Computed values

crystal  space group  experiment  method  modulus of rigidity [GPa]  Young's modulus E [GPa]
NbNiSn  No. 216  -  r²SCAN  70  183
SrNiGa2Ge  I4mm  -  r²SCAN  38  98
corundum-type Ti2O3  R-3c  shear modulus = 94.51 GPa (α-Al2O3 type, 296 K, Hill average of single-crystal constants, ultrasonic pulse)  GGA-PBEsol  89  237
CaTe2O7  Imma  -  r²SCAN  80  196
Mn2Rh2Sb  No. 164  -  r²SCAN  50  134
Cu7Se4  No. 166  -  r²SCAN  6  17
RbNaNi2RhPtAl2Si2  Pmm2  -  r2SCAN+rVV10  26  66
CuVS3  No. 31  -  r²SCAN  10  26
Cs2KIn4B4N4  No. 187  -  r2SCAN+rVV10  23  59
Ti3TaIr2O  No. 227  -  r²SCAN  92  245
NaNb2O4  No. 59  -  r²SCAN  44  117
NbNi  R-3m  NbNi (amorphous): Young's modulus = 129 GPa  r²SCAN  102  264